Computed values

Ag4Li3Zn (space group Im-3m) by AM05 (remark: doubtful) -> mixing enthalpy with respect to Pm-3m AgZn and Pm-3m AgLi -25.20 meV atom⁻¹